DFT results

compound & space group & system & method & remark & substitution energy [eV] \\
\hline
half-Heusler TiPtGe & F-43m & Y substituting for Pt, 1 in 8 & GGA-PBEsol & - & 6.23 \\
WSeTe & Pmmn & As substituting for Se, 1 in 8 & SCAN+rVV10 & doubtful: it includes the strain energy of another functional's geometry & 1.37 \\
LN-type zinc metatitanate & - & copper replacing zinc, site fraction 1/8 & r2SCAN+rVV10 & - & 2.18 \\
chalcopyrite AgAlS2 & I-42d & In substituting for Ag, 1 in 8 & DFT-LDA & doubtful: it includes the strain energy of another functional's geometry & 1.26 \\
Cu2GeS3 (copper germanium sulfide) & No. 43 & selenium replacing sulfur (site 1 of 3), site fraction 1/12 & AM05 & doubtful: it includes the strain energy of another functional's geometry & 0.24 \\
As4GeSiZn2 & No. 121 & gallium replacing silicon, site fraction 1/4 & HSE & doubtful: it includes the strain energy of another functional's geometry & 0.00 \\
V2PdCu intermetallic & No. 123 & silver replacing copper, site fraction 1/8 & rMS-RPBEl & doubtful: it includes the strain energy of another functional's geometry & 0.79 \\
HgSe2Te & - & arsenic replacing selenium in a sheet, site fraction 1/24 & GGA-PBEsol & - & 1.05 \\
SrMgIn2Al intermetallic & No. 119 & cadmium replacing magnesium, site fraction 1/5 & PET-OMAD-S (machine-learned potential) & - & 0.08 \\
Hf3Si2 & P4/mbm & Sb substituting for Si, 1 in 12 & r2SCAN+SOC & doubtful: it includes the strain energy of another functional's geometry & 1.08 \\
LaAg3Al intermetallic & No. 107 & tin replacing aluminum, site fraction 1/5 & r2SCAN+SOC & - & -0.46 \\
BeCd4Te5 (beryllium cadmium telluride) & No. 82 & selenium replacing tellurium (next to 4 Cd), site fraction 1/20 & HSE & - & -0.35 \\